Formula & Symmetry & measured & Functional & Remark & Magnetic moment per atom [μB per atom] \\
\hline
RaPd5 & P6/mmm, #191 & - & DFT (r2SCAN) & - & 0.00 \\
Mg4As2O & R-3 & - & r2SCAN+rVV10 & - & 0.00 \\
K2Mg2AsP & Pmma, #51 & - & hybrid DFT (HSE06) & - & 0.00 \\
CeSmN2 & R-3m, #166 & - & DFT (r2SCAN) & 4f moments left out; the magnetic order is undecided & 0.17 \\
CsSiTe2 & P1, #1 & - & DFT (r2SCAN) & - & 0.00 \\
Ba3(O2)7 & C2/m & - & r2SCAN+rVV10 & - & 0.47 \\
FeV2O4 & Fd-3m & saturation moment per atom = 0.151 μB (spinel) & r2SCAN+U & - & 0.00 \\
ZnAl2SnSb4 & I-4 & - & r2SCAN+rVV10 & - & 0.00 \\
MgWRuOs & F-43m & - & DFT (r2SCAN) & - & 0.00 \\
W3FeRu2C & Fd-3m, #227 & - & DFT (r2SCAN) & - & 0.37 \\
Na2SiB3 & R-3m, #166 & - & DFT (r2SCAN) & - & 0.00 \\
Cr7Nb5O24 & Cmm2, #35 & - & DFT (r2SCAN) & the magnetic order is undecided & 0.53 \\
CuGaPb2 & I4/mcm, #140 & - & DFT (r2SCAN) & - & 0.00 \\
PtGe2Te2I4 & P-3m1, #164 & - & rev-vdW-DF2 & - & 0.00 \\
MgNb2O6 & P3 & - & DFT (r2SCAN) & - & 0.00 \\
Mo2SiC & P6_3/mmc, #194 & - & DFT (r2SCAN) & - & 0.00 \\